First-principles data

intermetallic Pd6PtZn (#123) / DFT (r2SCAN) / absorption cross section per particle volume (C_abs/V) for a small sphere immersed in water, 400 to 700 nm 17 μm²/μm³ / absorption cross section per particle volume (C_abs/V) for a small sphere immersed in water, 700 to 1350 nm 3.1 μm²/μm³
Sc6Te3Se2S (C2/m) / DFT (r2SCAN) / absorption cross section per particle volume (C_abs/V) for a small sphere immersed in water, 400 to 700 nm 19 μm²/μm³ / absorption cross section per particle volume (C_abs/V) for a small sphere immersed in water, 700 to 1350 nm 7.2 μm²/μm³
Ba2AgAuP2 (P-6m2) / r2SCAN+rVV10 / absorption cross section per particle volume (C_abs/V) for a small sphere immersed in water, 400 to 700 nm 12 μm²/μm³ / absorption cross section per particle volume (C_abs/V) for a small sphere immersed in water, 700 to 1350 nm 1.7 μm²/μm³
Hf4NSe5 (#12) / DFT (r2SCAN) / absorption cross section per particle volume (C_abs/V) for a small sphere immersed in water, 400 to 700 nm 15 μm²/μm³ / absorption cross section per particle volume (C_abs/V) for a small sphere immersed in water, 700 to 1350 nm 5.6 μm²/μm³
vanadium chromium boride (VCrB4) (#71) / DFT (r2SCAN) / absorption cross section per particle volume (C_abs/V) for a small sphere immersed in water, 400 to 700 nm 15 μm²/μm³ / absorption cross section per particle volume (C_abs/V) for a small sphere immersed in water, 700 to 1350 nm 5.2 μm²/μm³
intermetallic Y2Pd4Ga3 (#64) / DFT (r2SCAN) / absorption cross section per particle volume (C_abs/V) for a small sphere immersed in water, 400 to 700 nm 21 μm²/μm³ / absorption cross section per particle volume (C_abs/V) for a small sphere immersed in water, 700 to 1350 nm 5.5 μm²/μm³
scandium nickel germanide (Sc2NiGe3) (#8) / DFT (r2SCAN) / absorption cross section per particle volume (C_abs/V) for a small sphere immersed in water, 400 to 700 nm 13 μm²/μm³ / absorption cross section per particle volume (C_abs/V) for a small sphere immersed in water, 700 to 1350 nm 5.0 μm²/μm³
Ca2Au3ZnGa4 (P-4m2) / DFT (r2SCAN) / absorption cross section per particle volume (C_abs/V) for a small sphere immersed in water, 400 to 700 nm 25 μm²/μm³ / absorption cross section per particle volume (C_abs/V) for a small sphere immersed in water, 700 to 1350 nm 5.2 μm²/μm³
MgPd6Sb2 (C2/m) / DFT (r2SCAN) / absorption cross section per particle volume (C_abs/V) for a small sphere immersed in water, 400 to 700 nm 23 μm²/μm³ / absorption cross section per particle volume (C_abs/V) for a small sphere immersed in water, 700 to 1350 nm 5.5 μm²/μm³
Zr5GaSi3 (P63/mcm) / DFT (r2SCAN) / absorption cross section per particle volume (C_abs/V) for a small sphere immersed in water, 400 to 700 nm 14 μm²/μm³ / absorption cross section per particle volume (C_abs/V) for a small sphere immersed in water, 700 to 1350 nm 5.3 μm²/μm³
calcium molybdenum telluride (CaMo6Te6) (#174) / r2SCAN+rVV10 / absorption cross section per particle volume (C_abs/V) for a small sphere immersed in water, 400 to 700 nm 6.9 μm²/μm³ / absorption cross section per particle volume (C_abs/V) for a small sphere immersed in water, 700 to 1350 nm 1.9 μm²/μm³
intermetallic HfAu8Zn2 (#12) / DFT (r2SCAN) / absorption cross section per particle volume (C_abs/V) for a small sphere immersed in water, 400 to 700 nm 15 μm²/μm³ / absorption cross section per particle volume (C_abs/V) for a small sphere immersed in water, 700 to 1350 nm 3.5 μm²/μm³
Hf7Sb2As2 (Imm2) / DFT (r2SCAN) / absorption cross section per particle volume (C_abs/V) for a small sphere immersed in water, 400 to 700 nm 14 μm²/μm³ / absorption cross section per particle volume (C_abs/V) for a small sphere immersed in water, 700 to 1350 nm 5.2 μm²/μm³
intermetallic Y6Ir5Ag (#71) / DFT (r2SCAN) / absorption cross section per particle volume (C_abs/V) for a small sphere immersed in water, 400 to 700 nm 24 μm²/μm³ / absorption cross section per particle volume (C_abs/V) for a small sphere immersed in water, 700 to 1350 nm 5.0 μm²/μm³
Sr2PdPt3Ga4 (P-4m2) / DFT (r2SCAN) / absorption cross section per particle volume (C_abs/V) for a small sphere immersed in water, 400 to 700 nm 28 μm²/μm³ / absorption cross section per particle volume (C_abs/V) for a small sphere immersed in water, 700 to 1350 nm 5.0 μm²/μm³
intermetallic Ca2Pt5Ag5 (#47) / DFT (r2SCAN) / absorption cross section per particle volume (C_abs/V) for a small sphere immersed in water, 400 to 700 nm 19 μm²/μm³ / absorption cross section per particle volume (C_abs/V) for a small sphere immersed in water, 700 to 1350 nm 4.7 μm²/μm³
intermetallic Mg8Rh2Ag (#12) / DFT (r2SCAN) / absorption cross section per particle volume (C_abs/V) for a small sphere immersed in water, 400 to 700 nm 18 μm²/μm³ / absorption cross section per particle volume (C_abs/V) for a small sphere immersed in water, 700 to 1350 nm 4.9 μm²/μm³
intermetallic CaYNi4In2 (#25) / DFT (r2SCAN) / absorption cross section per particle volume (C_abs/V) for a small sphere immersed in water, 400 to 700 nm 20 μm²/μm³ / absorption cross section per particle volume (C_abs/V) for a small sphere immersed in water, 700 to 1350 nm 5.8 μm²/μm³
intermetallic V6PtAu (#200) / DFT (r2SCAN) / absorption cross section per particle volume (C_abs/V) for a small sphere immersed in water, 400 to 700 nm 11 μm²/μm³ / absorption cross section per particle volume (C_abs/V) for a small sphere immersed in water, 700 to 1350 nm 2.8 μm²/μm³
intermetallic UNpNiOs (#216) / DFT (r2SCAN) / absorption cross section per particle volume (C_abs/V) for a small sphere immersed in water, 400 to 700 nm 7.1 μm²/μm³ / absorption cross section per particle volume (C_abs/V) for a small sphere immersed in water, 700 to 1350 nm 1.9 μm²/μm³
CaScAu4 (P4/mmm) / DFT (r2SCAN) / absorption cross section per particle volume (C_abs/V) for a small sphere immersed in water, 400 to 700 nm 20 μm²/μm³ / absorption cross section per particle volume (C_abs/V) for a small sphere immersed in water, 700 to 1350 nm 6.9 μm²/μm³
intermetallic Pd6CuBi (#123) / DFT (r2SCAN) / absorption cross section per particle volume (C_abs/V) for a small sphere immersed in water, 400 to 700 nm 14 μm²/μm³ / absorption cross section per particle volume (C_abs/V) for a small sphere immersed in water, 700 to 1350 nm 4.1 μm²/μm³
Y2PtSn (P21/m) / DFT (r2SCAN) / absorption cross section per particle volume (C_abs/V) for a small sphere immersed in water, 400 to 700 nm 22 μm²/μm³ / absorption cross section per particle volume (C_abs/V) for a small sphere immersed in water, 700 to 1350 nm 5.1 μm²/μm³
intermetallic Ca2PtZn4Ga3 (#115) / DFT (r2SCAN) / absorption cross section per particle volume (C_abs/V) for a small sphere immersed in water, 400 to 700 nm 21 μm²/μm³ / absorption cross section per particle volume (C_abs/V) for a small sphere immersed in water, 700 to 1350 nm 4.5 μm²/μm³